{"formula": "RaPoO₃", "sg": "R3c", "xc": "DFT (r2SCAN)", "effective hole mass mh* along the direction of largest mass [m_e]": 0.68, "density of states effective mass of holes mdh [m_e]": 0.60, "splitting between the top two valence bands at the VBM [eV]": 1.60, "closest approach in energy of the top valence band to the next lower band around the VBM [eV]": 1.49}
{"formula": "GaCuCl₄", "sg": "P4̄2c", "xc": "DFT (r2SCAN)", "effective hole mass mh* along the direction of largest mass [m_e]": 19.56, "splitting between the top two valence bands at the VBM [eV]": 0.05, "minimum energy separation to the next conduction band for states near the CBM [eV]": 0.67, "closest approach in energy of the top valence band to the next lower band around the VBM [eV]": 0.00, "limited electron density-of-states effective mass (r2SCAN) [m_e]": 0.52}
{"formula": "TlCs₂SbI₆", "sg": "I4/m", "xc": "r2SCAN+rVV10", "effective hole mass mh* along the direction of largest mass [m_e]": 0.18, "splitting between the top two valence bands at the VBM [eV]": 1.50, "minimum energy separation to the next conduction band for states near the CBM [eV]": 0.22, "closest approach in energy of the top valence band to the next lower band around the VBM [eV]": 1.39, "average effective mass of the heavier carrier [m_e]": 0.20}
{"formula": "WAg₂Se₄", "sg": "I4̄2m", "xc": "DFT (r2SCAN)", "effective hole mass mh* along the direction of largest mass [m_e]": 20.05, "splitting between the top two valence bands at the VBM [eV]": 0.25, "minimum energy separation to the next conduction band for states near the CBM [eV]": 0.05, "closest approach in energy of the top valence band to the next lower band around the VBM [eV]": 0.18, "average in-plane hole effective mass (r2SCAN) [m_e]": 0.78}
{"formula": "InTeBr", "sg": "P2₁/c", "xc": "r2SCAN+rVV10", "effective hole mass mh* along the direction of largest mass [m_e]": 2.09, "splitting between the top two valence bands at the VBM [eV]": 0.38, "minimum energy separation to the next conduction band for states near the CBM [eV]": 0.00, "closest approach in energy of the top valence band to the next lower band around the VBM [eV]": 0.24, "average in-plane electron effective mass [m_e]": 0.65}
{"formula": "brannerite cadmium metavanadate", "xc": "DFT (r2SCAN)", "effective hole mass mh* along the direction of largest mass [m_e]": 4.14, "splitting between the top two valence bands at the VBM [eV]": 0.84, "minimum energy separation to the next conduction band for states near the CBM [eV]": 0.11, "closest approach in energy of the top valence band to the next lower band around the VBM [eV]": 0.47, "energy of the lowest opposite-spin conduction state above the conduction band minimum [eV]": 0.00, "abs(Ev↑ − Ev↓) [eV]": 0.00}
{"formula": "Ga₄P₃HS", "sg": "Pmn2₁", "xc": "r2SCAN+D4", "remark": "or more", "effective hole mass mh* along the direction of largest mass [m_e]": 50}
{"formula": "rock-salt chromium mononitride", "sg": "Fm3̄m", "xc": "DFT (r2SCAN)", "effective hole mass mh* along the direction of largest mass [m_e]": 1.04, "splitting between the top two valence bands at the VBM [eV]": 0.09, "minimum energy separation to the next conduction band for states near the CBM [eV]": 0.00, "closest approach in energy of the top valence band to the next lower band around the VBM [eV]": 0.00}
{"formula": "hexagonal GaYO₃", "sg": "P6₃cm", "xc": "DFT (r2SCAN)", "effective hole mass mh* along the direction of largest mass [m_e]": 5.77, "splitting between the top two valence bands at the VBM [eV]": 0.12, "minimum energy separation to the next conduction band for states near the CBM [eV]": 0.94, "closest approach in energy of the top valence band to the next lower band around the VBM [eV]": 0.00, "energy of the lowest opposite-spin conduction state above the conduction band minimum [eV]": 0.00, "abs(Ev↑ − Ev↓) [eV]": 0.00}
{"formula": "ZrK₂TeO₆", "sg": "Fm3̄m", "xc": "DFT (r2SCAN)", "effective hole mass mh* along the direction of largest mass [m_e]": 2.00, "splitting between the top two valence bands at the VBM [eV]": 0.00, "minimum energy separation to the next conduction band for states near the CBM [eV]": 1.88, "closest approach in energy of the top valence band to the next lower band around the VBM [eV]": 0.00, "energy of the lowest opposite-spin conduction state above the conduction band minimum [eV]": 0.00, "abs(Ev↑ − Ev↓) [eV]": 0.00}
{"formula": "PbCaS₂", "sg": "I4₁/amd", "xc": "DFT (r2SCAN)", "effective hole mass mh* along the direction of largest mass [m_e]": 6.73, "splitting between the top two valence bands at the VBM [eV]": 0.19, "minimum energy separation to the next conduction band for states near the CBM [eV]": 0.00, "closest approach in energy of the top valence band to the next lower band around the VBM [eV]": 0.00, "direction-averaged effective mass of electrons or holes, whichever is heavier (r2SCAN) [m_e]": 0.28}
{"formula": "LuSeBr", "sg": "Pmmn", "xc": "a calculation of effective masses (r2SCAN on HSE06+D3's structure, without spin-orbit coupling)", "remark": "or more", "effective hole mass mh* along the direction of largest mass [m_e]": 50}
{"formula": "kesterite ZnAg₂GeS₄", "xc": "DFT (r2SCAN)", "effective hole mass mh* along the direction of largest mass [m_e]": 1.25, "splitting between the top two valence bands at the VBM [eV]": 0.22, "minimum energy separation to the next conduction band for states near the CBM [eV]": 1.50, "closest approach in energy of the top valence band to the next lower band around the VBM [eV]": 0.16, "energy of the lowest opposite-spin conduction state above the conduction band minimum [eV]": 0.00, "abs(Ev↑ − Ev↓) [eV]": 0.00}
{"formula": "ThGeO4", "sg": "I41/a", "xc": "DFT (r2SCAN)", "effective hole mass mh* along the direction of largest mass [m_e]": 4.68, "splitting between the top two valence bands at the VBM [eV]": 0.00, "minimum energy separation to the next conduction band for states near the CBM [eV]": 0.75, "closest approach in energy of the top valence band to the next lower band around the VBM [eV]": 0.00, "energy of the lowest opposite-spin conduction state above the conduction band minimum [eV]": 0.00, "abs(Ev↑ − Ev↓) [eV]": 0.00}
{"formula": "cubic scandium mononitride", "xc": "r2SCAN+rVV10", "effective hole mass mh* along the direction of largest mass [m_e]": 0.42, "splitting between the top two valence bands at the VBM [eV]": 0.00, "minimum energy separation to the next conduction band for states near the CBM [eV]": 4.73, "closest approach in energy of the top valence band to the next lower band around the VBM [eV]": 0.00, "limited density-of-states mass mde for electrons [m_e]": 0.73}
{"formula": "NbPtBiO₅", "sg": "Pm", "xc": "r2SCAN+rVV10", "effective hole mass mh* along the direction of largest mass [m_e]": 23.52, "density of states effective mass of holes mdh [m_e]": 3.92, "splitting between the top two valence bands at the VBM [eV]": 0.75, "closest approach in energy of the top valence band to the next lower band around the VBM [eV]": 0.64}
{"formula": "TlI-type tin(II) sulfide", "xc": "DFT (r2SCAN)", "effective hole mass mh* along the direction of largest mass [m_e]": 0.53, "splitting between the top two valence bands at the VBM [eV]": 1.71, "minimum energy separation to the next conduction band for states near the CBM [eV]": 2.67, "closest approach in energy of the top valence band to the next lower band around the VBM [eV]": 1.41, "r2SCAN hole effective mass along the lightest in-plane direction [m_e]": 0.05, "r2SCAN in-plane hole effective mass anisotropy ratio (max/min)": 3.0, "observed": "SnS (orthorhombic, Pnma): hole mass = 0.95 m_e (density-of-states)"}
{"formula": "beta-lead monoxide", "xc": "DFT (r2SCAN)", "effective hole mass mh* along the direction of largest mass [m_e]": 7.76, "splitting between the top two valence bands at the VBM [eV]": 0.25, "minimum energy separation to the next conduction band for states near the CBM [eV]": 0.00, "closest approach in energy of the top valence band to the next lower band around the VBM [eV]": 0.09}
{"formula": "SrSi6N8", "sg": "Imm2", "xc": "DFT (r2SCAN)", "effective hole mass mh* along the direction of largest mass [m_e]": 7.15, "splitting between the top two valence bands at the VBM [eV]": 0.65, "minimum energy separation to the next conduction band for states near the CBM [eV]": 1.21, "closest approach in energy of the top valence band to the next lower band around the VBM [eV]": 0.43, "energy of the lowest opposite-spin conduction state above the conduction band minimum [eV]": 0.00, "abs(Ev↑ − Ev↓) [eV]": 0.00}
{"formula": "Ga₂Ca₂O₅", "sg": "Ima2", "xc": "DFT (r2SCAN)", "remark": "or more", "effective hole mass mh* along the direction of largest mass [m_e]": 50}
{"formula": "Ac₂O₂Te", "sg": "I4/mmm", "xc": "DFT (r2SCAN)", "effective hole mass mh* along the direction of largest mass [m_e]": 2.95, "splitting between the top two valence bands at the VBM [eV]": 0.88, "minimum energy separation to the next conduction band for states near the CBM [eV]": 0.44, "closest approach in energy of the top valence band to the next lower band around the VBM [eV]": 0.00, "energy of the lowest opposite-spin conduction state above the conduction band minimum [eV]": 0.00, "abs(Ev↑ − Ev↓) [eV]": 0.00}
{"formula": "HgSb₂O₆", "sg": "P3̄1m", "xc": "DFT (r2SCAN)", "effective hole mass mh* along the direction of largest mass [m_e]": 1.42, "splitting between the top two valence bands at the VBM [eV]": 0.00, "minimum energy separation to the next conduction band for states near the CBM [eV]": 4.79, "closest approach in energy of the top valence band to the next lower band around the VBM [eV]": 0.00, "energy of the lowest opposite-spin conduction state above the conduction band minimum [eV]": 0.00, "abs(Ev↑ − Ev↓) [eV]": 0.00}
{"formula": "SnCrRbS₄", "sg": "Pm", "xc": "r2SCAN+rVV10", "remark": "or more", "effective hole mass mh* along the direction of largest mass [m_e]": 50}
{"formula": "TaBi₂LaO₇", "sg": "Imma", "xc": "DFT (r2SCAN)", "effective hole mass mh* along the direction of largest mass [m_e]": 17.18, "splitting between the top two valence bands at the VBM [eV]": 0.38, "minimum energy separation to the next conduction band for states near the CBM [eV]": 0.10, "closest approach in energy of the top valence band to the next lower band around the VBM [eV]": 0.25, "energy of the lowest opposite-spin conduction state above the conduction band minimum [eV]": 0.00, "abs(Ev↑ − Ev↓) [eV]": 0.00}